Simulation summary

Calculations on the short-circuited Ni/PbZr$_{0.5}$Ti$_{0.5}$O$_3$/Ni heterostructure (tetragonal P4mm film, all layers (001)-oriented) (17 cation monolayers, PbO-terminated, ordered alloy, fcc Ni electrodes pseudomorphically strained to the film, single domain) with PBEsol on r²SCAN+rVV10 geometries (remark: not checked against measurements; an interface reacted) yield an out-of-plane electric field E$_{film}$ (negative if opposed to the polarization P) of -0.5 MV/cm.
Calculations on the metal atom (of those within 4 Å) whose 1s level changes most at interstitial H (charge +1) in non-crystalline In–Ga–Zn oxide with [In]:[Ga]:[Zn] = 1:1:2 with LAK ΔSCF on r²SCAN geometries (remark: not checked against measurements; a learned potential made the glass; without the cell's charged background, about 0.2 eV higher per unit of positive charge; some sites include a lasting rearrangement of the glass) yield a mean Zn 2p core-level binding-energy shift over 17 Zn sites (relative to the Zn mean in the defect-free film) of 0.21 eV, a lowest Zn 2p binding energy shift among 17 Zn sites with respect to the Zn average in the defect-free film of -0.30 eV and a Zn 2p BE shift vs. the defect-free film's Zn mean (highest of 17 sites occupied by Zn) of 0.59 eV.
Calculations on Zr at the Mo/β-Si$_3$N$_4$ coincidence phase boundary, (110) plane of Mo against (0001) plane of β-Si$_3$N$_4$ (most stable interstitial site, one solute atom per 1.05 nm², matched at 15:2 surface cells, rotated by 19.5°, Si$_3$N$_4$ strained by 3.6% and 1.5%) with r2SCAN meta-GGA (remark: not checked against measurements; an idealized interface, with no sites tried inside the Si3N4) yield an E$_{seg}$ relative to a substitutional site in bulk Mo (negative if bound) of -1.40 eV.
With PBEsol + non-self-consistent spin-orbit coupling on rescaled r²SCAN geometries, we obtain for an unsupported (001) film with a thickness of 1.94 nm, made of Al-Zr compound Al$_3$Zr (#139) (D0_23, 13 layers, both faces aluminum-terminated, cutting plane 2.14 Å above the next aluminum/zirconium layer) a Fermi-level DOS per atom of 0.462 states/(eV atom).
With r²SCAN on HSE06 geometries, we obtain for the Ga$_{Al}$–Zn$_{Al}$ complex in sapphire (Al$_2$O$_3$) (charge 0, spin 1/2, about C1 symmetry, nucleus: Al with 6 O at 1.83 to 1.98 Å, 1.88 Å from the atom with the most spin) (remark: HSE06, which gave the structure, may spread the hole too far; the isotropic part lacks core polarization) an a$_{iso}$(²⁷Al) of -17.1 MHz and a b(²⁷Al) = (A$_∥$ − A$_{iso}$)/2 of 0.88 MHz.
Calculations on thermal atomic layer deposition of Mo$_5$Si$_3$ from MoCl$_4$, followed by Si$_2$Cl$_6$ and then H$_2$, on the Si-terminated Mo$_5$Si$_3$(110) surface (doses: 10 Pa for 2 s then 100 Pa for 10 s then 100 Pa for 10 s, with 5 s purges) with a mean-field microkinetic model on RPBE//rev-vdW-DF2 (worse than guessing on published processes) (remark: this model missed its lab check; depends on steps whose barriers are unknown; some by-products' volatility is assumed; self-limited growth, off the film's composition) yield a net growth per cycle (GPC) of Mo at 300 °C of 0.28 atoms/nm² and a net growth per cycle (GPC) of Si at 300 °C of 0.00 atoms/nm².
With r²SCAN+rVV10, we obtain for the reaction HCl(g) → Cl(surface) + 1/2 H2(g) on Cl adsorbed on clean Ta(110), coverage 13.0 nm⁻² (0.92 nm² surface cell) (remark: this method missed its lab check) an average ΔE of reaction over the coverage range from zero to the present coverage of -1.97 eV.
With DFT (PBEsol), we obtain for the ruthenium silicide RuSi (#221) (stretched equally in all directions within (110), thickness unconstrained) a mean in-plane true stress σ$_∥$ (biaxial ε = 0.8%) of 3.20 GPa, a mean in-plane true stress σ$_∥$ (biaxial ε = 2%) of 7.81 GPa and a mean in-plane true stress σ$_∥$ (biaxial ε = 4%) of 14.4 GPa.